Calculated properties

TASK run on Si_Hf near the a-HfO2/a-InGaZnO4 interface, a-HfO2 side, 2.5 Å from interface 2, site with 6 O nearest neighbors (remark: one site in one model; includes a wider rearrangement of the stack; the same calculation in HSE06 missed its lab check) finished: effective correlation energy U_eff at charge state +1 = -0.85 eV
DD-PBE0 run on N dopant at the O site of amorphous Ga-Zn-O with cation ratio Ga:Zn = 2:1, O site, d(Ga–O) = 1.89, 1.93, 1.96 Å in the defect-free cell (remark: a learned potential made the glass; not checked against measurements, and a related check on crystals missed; one site in one model; includes a lasting rearrangement of the glass) finished: trap depth E_c − E_t (-/+) = 2.07 eV, trap level E_t − E_v (-/+) = 2.01 eV
DFT-PBEsol run on a single Cu adatom on graphene (remark: the same calculation in r2SCAN+rVV10 missed its lab check on metal adatoms) finished: E_b of the adatom relative to the free atom (negative = bound) = -0.549 eV
ωB97M-V//ωB97X-D3(BJ) run on the gas-phase dissociative ionization e⁻ + SiMe3I → SiMe2I + CH3⁺ + 2 e⁻ (remark: not checked against measurements) finished: thermochemical threshold E_th(0 K) = 13.69 eV
r2SCAN with HSE06 band edges run on cubic strontium titanate, chromium at the titanium position (remark: a further charge may be stable; this method missed its lab check) finished: maximum stable charge state, q_max = 2 e, minimum stable charge state = -1 e
DFT-r2SCAN run on amorphous phase of InGaZnO4 (270 K/ps quench), In atom (bonded to 5 O; to 6 O without the defect; 2.97 Å from the defect) at an O vacancy (charge +2; the missing O was bonded to 2 In, 1 Ga and 1 Zn; nearest metals In at 2.3 Å, Zn at 2.5 Å, In at 3.0 Å, Ga at 3.3 Å and Ga at 3.4 Å) (remark: not checked against measurements; a learned potential made the glass; includes a lasting rearrangement of the glass; without the cell's charged background, about 0.2 eV higher per unit of positive charge; with the core hole its sign may differ) finished: initial-state indium 1s core-electron binding energy minus its mean value in the film without defects = 0.42 eV, ΔE_B(In 1s, initial state) with respect to the same site in the defect-free cell = 0.08 eV
DFT-HSE06 run on interstitial H in non-crystalline In-Zn oxide of metal ratio In:Zn = 1:1, mean over 3 sites with 1 In + 2 Zn around the site, Fermi level at the conduction band minimum, against ½H2 (remark: a learned potential made the glass; not checked against measurements; some of its traps are shallow in r2SCAN, and may ionise in a larger cell) finished: formation energy E_f of the -1 charge state (-1 state restricted to the hydride) = 1.13 eV
RPBE run on (4-21) symmetric tilt boundary in a Σ21 [11-2] bicrystal of fcc Cu (remark: not checked against measurements) finished: interfacial work of separation = 2.04 J m-2